We ran r2SCAN on silicon interstitial in amorphous W50Si20N30 (atom relaxed after insertion at the largest voids, unweighted mean over sites) (remark: not checked against measurements; a learned potential made the glass; the glass settled further at some sites) and found that its heat of solution relative to bulk Si is 0.66 eV.
When oxygen interstitial close to the amorphous Al2O3/amorphous SiO2 interface (amorphous Al2O3 layer, 5.5 Å away from interface 2, bonded to 1 oxygen when the charge is +2 and to 2 aluminum when it is -2) is calculated with TASK (remark: one site in one model; the glass itself may hold the carrier; includes a wider rearrangement of the stack; not converged with the cell's size; the same calculation in HSE06 missed its lab check), the ε(+1/0) − E_VBM, a-Al2O3 is 0.65 eV.
We ran ωB97X-D3(BJ) on the gas-phase protonolysis TS for WF6 + CH3CH2OH → W(CH3CH2O)F5 + HF (via the spin-singlet route) and found that its imaginary-mode wavenumber (magnitude) is 359 1/cm and its overall charge on the first reactant's atoms by Hirshfeld (stockholder) partitioning is -0.13 e.
We ran ωB97M-V/C-PCM//B3LYP-D4 on the aqueous cleavage of the Sc-O bond of ScCl2(H2O)-OSc(OH)2(H2O) (a cluster model of Sc2O3) by HF (3 further explicit waters, etchant at 1 mol/L, a path on which the metal first binds the new group) (remark: this method missed its lab check; the metal has fewer neighbors than in many solids, so may react far more easily than its film; the metal may hold too few waters; ωB97M-V's barriers on metals are below measured ones; forms with a further bridge, which can be much lower, were left out) and found that its overall free-energy barrier ΔG‡ (25 °C, largest climb from the reactants or any earlier minimum) is 64.3 kJ mol⁻¹ and its lg(k/s⁻¹) per bond from Eyring theory at 25 °C and c(etchant) = 1 mol/L is 1.5.
We ran optB86b-vdW on r²SCAN geometries on a palladium-for-titanium substitution (Pd_Ti) in TiC (Fm-3m) (chemical potentials bounded by the elemental phases or spontaneous vacancy formation, competing compounds not considered) (remark: not checked against measurements) and found that its Pd impurity formation energy in the Ti-rich limit, referenced to bulk Pd is 3.91 eV and its Pd impurity formation energy in the C-rich limit, referenced to bulk Pd is 3.05 eV.
We ran BEEF-vdW on rev-vdW-DF2 geometries on an ordered monolayer of the alcohol C12H26O (R-OH → RO* + ½ H2, R = dodecyl) on bare Al(111) (3.63 molecules per nm², 1 per cell) (remark: not checked against measurements) and found that its Φ_bare is 4.29 eV.
We ran LAK on r²SCAN geometries on an H atom (of a hydroxyl; nearest O at 0.984 and 1.99 Å; its O has Ga at 1.90 Å (which has 4 O), Ga at 2.05 Å (5 O)) at interstitial H (charge +1; as a hydroxyl; nearest metals Ga at 2.4 Å, Ga at 2.4 Å, Ga at 2.8 Å, Zn at 3.0 Å and Ga at 3.1 Å) in amorphous In-Ga-Zn-O (In:Ga:Zn = 1:4:1) (remark: such values missed their lab check, which had only other elements; a learned potential made the glass) and found that its quadrupolar coupling C_Q(²H) is 0.236 MHz and its EFG asymmetry parameter η is 0.07.
When cyclo[CH(SiH)CHCHCHCH]* -> (Cp)* + SiH* on Co/Si-terminated CoSi2(110) is calculated with RPBE//rev-vdW-DF2, the Ea from the adsorbed reactant is 0.44 eV.
When an N vacancy near the interface of SiO2 on Si3N4 (model 2) (at a depth of 1.2 Å in amorphous Si3N4 from interface 2, 3-fold coordinated by Si) is calculated with HISS (remark: one site in one model; a metastable level in HSE06; the defect moves or rebonds away from this site; the same calculation in HSE06 missed its lab check), the ε(+1/0) − E_VBM, a-Si3N4 is 3.45 eV.
We ran r2SCAN on InGaZnO4 (R3m) with Br on 2.78% of the O sites (1.4×10²¹ cm⁻³) (crystal with Ga and Zn in separate layers, periodic array of neutral dopants, site beside 1 Ga and 3 Zn, at the undoped r2SCAN lattice, site symmetry m, no spin-orbit coupling) (remark: not checked against measurements) and found that its εF − εc is 1.338 eV.
When a Ga dangling bond (backed by two As and one O) with added F near the interface of Al2O3 on Ga-terminated GaAs(001) (GaAs side of interface 2 with Al2O3 (lower GaAs(001) face, cation-terminated), distance 0.5 Å) is calculated with HSE06 (remark: one site in one model; the site was built around H, so may be tight; a lower structure may be missing; not checked against measurements), the energy gain on capture of a free F atom (positive if bound) without change of the charge state 0 is 5.44 eV, the Eb vs. free F atom (EF = EV of GaAs, positive when bound) is 4.57 eV, the energy gain on capture of a neutral F atom from vacuum (Fermi level at the centre of the GaAs gap, positive if exothermic) is 5.20 eV and the binding energy relative to an isolated F atom with the Fermi level at the conduction band minimum of GaAs (positive = bound) is 5.24 eV.
We ran r2SCAN on a single absorbed water molecule in amorphous Ga2O3 (as H2O or 2 OH) (at a site beside a void where it rests at charge 0 as two hydroxyls, with O bonded to Ga at 1.82 Å, Ga at 2.08 Å, and O bonded to Ga at 1.88 Å, Ga at 1.98 Å, Fermi level at the conduction band minimum, against water vapour) (remark: a learned potential made the glass; not checked against measurements, and a related check on crystals missed; without dispersion; one site in one model) and found that its formation energy at charge 0 is -1.58 eV.
When the carbon-tellurium pair (C_As–Te_As) in AlAs (charge 0, Cs symmetry, local vibrational mode: the 9th highest of 13 found about its light atoms, mostly of atoms other than the defect's C, in a phonon gap) is calculated with r2SCAN (remark: its lab check passed, but had no case like this; further local modes may be missing), the harmonic vibrational frequency is 290 1/cm.
When the recoil ejection of F from the surface of (100)-oriented molybdenum with 10.1 × 10¹⁴ fluorine atoms/cm² added to its bare surface (outermost surface F, 2-fold coordinated to Mo, one run after a 5.968 eV kick straight out along the normal, lateral cell area 0.79 nm², 0 K) is calculated with r²SCAN molecular dynamics, the kinetic energy of F along the surface normal at t = 7.12 fs is 4.96 eV, the kinetic energy of F along the surface normal at t = 15.32 fs is 3.41 eV, the kinetic energy of F along the surface normal at t = 23.57 fs is 2.34 eV, the kinetic energy of F along the surface normal at t = 35.72 fs is 1.56 eV, the kinetic energy of F along the surface normal at t = 50.2 fs is 1.17 eV and the kinetic energy of F along the surface normal at t = 63.61 fs is 1.03 eV.
We ran r2SCAN on the nitrogen-vacancy pair (N_O–V_La) in rhombohedral perovskite AlLaO3 (lowest-energy configuration for each charge state) (remark: rough, as the host's stress is far from linear; not checked against measurements) and found that its minimum principal component of the elastic dipole tensor, charge state +2, Fermi level at the valence band maximum (positive for expansion) is 2.9 eV, its intermediate principal double-force moment of the defect (elastic dipole, positive = expansive), charge +2, Fermi level at the top of the valence band is 6.0 eV and its largest principal value of the elastic dipole tensor in charge state +2 with the Fermi level at the VBM (positive for lattice expansion) is 14.2 eV.
When the molybdenum-vacancy pair (Mo_In–V_In) in bixbyite In2O3 (Ia-3) (charge +1, spin 1/2, on the In site with 6 O at a mean 2.18 Å and the In site with 6 O at a mean 2.19 Å, about C1 symmetry, nucleus: In with 6 O at 2.07 to 2.30 Å, 2.3 Å from the atom with the most spin) is calculated with r²SCAN on HSE06 geometries (remark: this charge is never the stable one), the CQ(¹¹⁵In) is 97.0 MHz and the N↑ − N↓ in the atom's Voronoi cell is -0.006 electrons.
When an O atom (bonded to 1 O at 1.45 Å and 2 Zn at 1.99 to 2.04 Å; bonded to the added O; 2.5 Å into the amorphous InGaZnO4 from the interface) at interstitial O (charge 0; 1.7 Å into the amorphous InGaZnO4 from the interface) in a stack of amorphous SiO2 film on amorphous InGaZnO4 is calculated with HSE06 ΔSCF (remark: atoms' shifts narrowly missed their lab check; one small model of the interface), the O 1s binding energy shift relative to the average inside the defect-free amorphous InGaZnO4 is 1.79 eV.
We ran r²SCAN+rVV10 on the reaction NH2(surface) + HF(g) → F(surface) + NH3(g) on β-Si3N4(10-10) with 4.5 NH2 and 4.5 NH per nm², after replacing 3.0 NH2 per nm² by F (1.32 nm² cell) (remark: not checked against measurements) and found that its integral reaction energy at this coverage, averaged from zero coverage is -1.09 eV and its mean differential reaction energy over the coverage step from 1.5 per nm² to this coverage is -1.03 eV.
When the aqueous oxidation of the In-As bond of In(OH)2(H2O)-AsH2 (a cluster model of InAs) by H2O2 with H3O⁺ (3 further explicit waters, etchant at 1 mol/L, its parts already together, multistep oxidation) is calculated with ωB97M-V/SMD//B3LYP-D4 (remark: this method missed its lab check; B3LYP-D4 and ωB97M-V disagree, so the saddle may be misplaced; probably too high, as this functional overestimates saddles with a long O-O bond; the metal has fewer neighbors than in many solids, so may react far more easily than its film; the metal may hold too few waters; ωB97M-V's barriers on metals are below measured ones), the gas-phase electronic term ΔE‡_gas of the Gibbs energy of activation at 25 °C is 165.9 kJ mol⁻¹, the continuum solvation contribution to ΔG‡ at 25 °C is -31.9 kJ mol⁻¹, the thermal enthalpy contribution to the Gibbs free energy of activation at 25 °C is 5.5 kJ mol⁻¹ and the ΔG‡ − ΔH‡ at 25 °C (entropic term, −TΔS‡) is -14.4 kJ mol⁻¹.
We ran HSE06-D3(BJ)//r²SCAN+rVV10 on the reaction Al* + F* + HCl(g) → AlCl* + HF(g) at a top Al atom (originally bonded to 6 F) on six-coordinate site of α-AlF3(01-12) (periodic surface cell, 1.92 nm² in area) (remark: not checked against measurements) and found that its energy change on ligand uptake is 0.25 eV.
When the ligand transfer F* + SiH2Cl2 → Cl* + SiH2FCl, which hands Cl to a top Li atom (originally bonded to 5 F) on LiF(100) (periodic surface cell, 1.18 nm² in area) is calculated with r²SCAN+rVV10 (remark: the saddle may be that of another motion), the zero-point energy correction to the activation barrier, relative to the adsorbed state is 0.01 eV and the ΔZPE of the transition state relative to the separated reactants is 0.04 eV.
When the etch step (*C)Si(OH)3 + H2O(g) → *CH + Si(OH)4(g) (H2O breaking the last Si-C back bond; once the site has reacted with 2 H2O) on 4H-SiC(0001):H (1 H per top Si) (simulation box with 0.98 nm² in-plane area) is calculated with r²SCAN+rVV10 (remark: not checked against measurements; may include the relief of strain in an etched pit; on the hexagonally stacked one of this polytype's two terraces), the ΔE (separated reactants → separated products) is -2.89 eV, the reaction energy ΔEr (free reactants to adsorbed products, desorption excluded) is -3.44 eV and the energy required to desorb the volatile reaction product is 0.55 eV.
We ran PBEsol (partly with r²SCAN force constants) + T-matrix and Boltzmann transport on interstitial P in diamond-cubic Ge (Fd-3m) (charge -1, no free-carrier scattering, 1e20 defects/cm³) (remark: the same calculation in r2SCAN missed its lab check on dopants that give free carriers; rough, as its electronic state depends on the k-points; the host's gap nearly or wholly closes in this functional; rough, as an atom is too loosely held to be harmonic; sensitive to a small gap between the defect's levels) and found that its phonon heat conductivity at a temperature of 200 K is 29.4 W m-1 K-1, its phonon heat conductivity at a temperature of 400 K is 17.8 W m-1 K-1 and its phonon heat conductivity at a temperature of 600 K is 12.8 W m-1 K-1.
When a surface O atom (bonded to 4 Zn; 1.5 Å below the adsorbate-free surface's top heavy atom) beside reacted SiHCl3 (split into Cl2HSi (on O) and Cl (on Zn)) on fluorinated wurtzite ZnO(10-10), with 11.9 F per nm² (coverage 0.75 per nm²) is calculated with HSE06 ΔSCF on r²SCAN+rVV10 geometries (remark: its lab check passed, but had no case like this; the surface is metastable, as it has a lower form; other products may be lower), the O 1s core ionization energy (relative to the vacuum level of the surface with no adsorbate, calibrated using one experimental peak) is 537.48 eV and the ΔBE(O 1s) vs. the substrate peak is 0.24 eV.